Computed values

Within r²SCAN, the (112̄0) surface of CaPt₄Sn₂Y (P6̄m2) (4.5 Å thick layer) is found to have a nearest-neighbor distance averaged over all atoms of 2.703 Å, a vertical distance between the film's topmost and bottommost nuclei of 2.636 Å and a shortest interatomic contact of 2.642 Å.

A neutral P-on-As antisite (PAs) (next to 4 Nb and 2 Ta) in As₃Nb₄P₃Ta₂ (C2) (36-atom supercell, referenced to the pure elements) was studied in r2SCAN+rVV10 (remark: doubtful: it includes the strain energy of another functional's geometry), where its formation enthalpy equals -0.61 eV.

Within PET-MAD-S 1.6+D3(BJ) (machine-learned potential), a neutral Br monovacancy (VBr) in Br₃FrSn (Pm3̄m) (35-atom supercell, referenced to the pure elements) is found to have a formation enthalpy of 2.83 eV.

Within PBEsol, CoCrP (Pnma) is found to have a magnetic moment of 0.44 μB/atom.

Within r²SCAN, a neutral Sc monovacancy (VSc) in In₂OSc₆ (Fm3̄m) (36-atom supercell, referenced to the pure elements) is found to have a formation enthalpy of 1.13 eV.

Within EAM (force field), the (101̄0) surface of CuNi (P6₃/mmc) (6.4 Å thick layer) is found to have a γ_surf of 2.67 J m-2.

Within TM, the (100) surface of AsNbNi (Pnma) (6.2 Å thick layer) is found to have a workfunction of 4.80 eV.

Within SCAN, the (112̄0) surface of AlAs₃GaIn (P3m1) (6.2 Å thick layer) (remark: doubtful: it includes the strain energy of another functional's geometry) is found to have a γ_surf of 0.71 J m-2.

Within PBEsol, a Si dopant on an O site (SiO) (site 3 of 4) in GeO₄Sr₂ (P2₁/c) (1 of 16 replaced) is found to have a substitution energy of 6.74 eV.

ordered Sr₂Si₀.₅Ge₀.₅O₄ (F222) was studied in HSE06, where its ΔH_mix relative to Sr₂GeO₄ (Fddd) and Sr₂SiO₄ (Fddd) equals 3.246 meV/atom.

Within HSE06, the (010) surface of As₂Ni₃Sb₂ (P2₁/c) (9.5 Å thick layer) is found to have a workfunction of 4.81 eV.

Within GAM, CN₆Zr₇ (C2/m) is found to have a N(E) within ~0.4 eV of EF of 0.325 states/eV per atom.

A 2D sheet of As₂Ge was studied in HSE06, where its conduction band minimum below the vacuum level equals 3.72 eV.

Within r2SCAN+SOC, a neutral Ga-on-Sb antisite (GaSb) in GaGeSb (R3̄m) (24-atom supercell) is found to have a N(E) within ~0.4 eV of EF of 0.198 states/eV per atom.

Within MEAM (force field), the (110) surface of Pd7Al3 (C2/m) (15.4 Å film) is found to have a γ_surf of 1.65 J m-2.

Within r2SCAN+D4, the (0001) surface of Sm-type Li (22.3 Å thick layer) (remark: doubtful: it includes the strain energy of another functional's geometry) is found to have a γ_surf of 0.55 J m-2.

Within PBEsol, a film with its surfaces parallel to the (110) planes of AgMgY₂ (slab thickness of about 10 Å) is found to have a cell length a of 5.197 Å, a b of 7.265 Å, a nearest-neighbor distance averaged over all atoms of 3.043 Å and a vertical distance between the top and bottom atoms of 7.960 Å.

Within vdW-DF3-opt1, the (010) surface of VCr5 (Cmmm) (18.0 Å film) is found to have a calculated band gap Eg of 0.00 eV.

Ag₂AlTe₃ (Cc) was studied in HSE06, where its N(E) within ~0.4 eV of EF equals 0.403 states/eV per atom.

The (101) surface of La₄ScY₄ (I4/mmm) (9.1 Å thick layer) was studied in PBEsol, where its γ_surf equals 1.10 J m-2.

Within r²SCAN, Mn₂SiW (Cmmm) is found to have a cell length a of 5.696 Å, a b of 5.697 Å, a cell length c of 2.942 Å, a volumetric mass density of 11.19 g/cm^3, a nearest-neighbor distance averaged over all atoms of 2.494 Å and an average nearest-neighbor distance around W (CN = 8) of 2.494 Å.

The (101) surface of SnTe3 (P4/nmm) (8.3 Å film) was studied in HSE06 (remark: doubtful), where its N(E) within ~0.2 eV of EF equals 0.248 states/eV per atom.

A Be dopant on a Si site (BeSi) in SiTa₂ (I4/mcm) (1 of 8 replaced) was studied in r2SCAN+SOC, where its N(E) within ~0.4 eV of EF equals 0.487 states/eV per atom.

BaTa2Se2S4 (Cm) was studied in HSE06 (remark: doubtful: the cell and its end members may not have kept one structure), where its ΔH_mix relative to BaTa₂S₆ (C2/m) and BaTa₂Se₆ (C2/m) equals -6.093 meV/atom.